AlNi2Pd2 (I4/mmm, tetragonal)
functional: DFT-PBEsol
ΔE_f: -0.38 eV per atom